When LiCoSbO4 (Imma) is calculated with DFT-r2SCAN, the calculated band gap on the k-point mesh, which may exceed the true gap (0 if below 0.1 eV) is 1.29 eV.